Simulation summary

Formula  Symmetry  System  Method  Volume [Å³/atom]
CaMg2AsP  P3m1, #156  m/n superlattice, m = 1, n = 1  PET-MAD-S 1.6 (machine-learned potential)  22.4
Ni-Ir compound NiIr7  Fm-3m, #225  -  optB86b-vdW  14.1
K2InBiCl6 (potassium indium bismuth chloride)  R3, #146  -  SevenNet-l3i5 (machine-learned potential)  35.6
Rh2ZnSi (rhodium zinc silicide)  P4/mmm, #123  -  MS-PBEl  13.0
Zr-Ir-In compound ZrIrIn5  P4/mmm, #123  -  r2SCAN meta-GGA  21.8
ordered Cs1.5Rb0.5PdTe2  C2, #5  -  DFT-LDA  34.9
ZrTa3O6  R-3  -  SevenNet-0 (machine-learned potential)  14.3
Ag-In-Sn compound Ag8InSn3  Imm2, #44  -  r2SCAN meta-GGA  19.5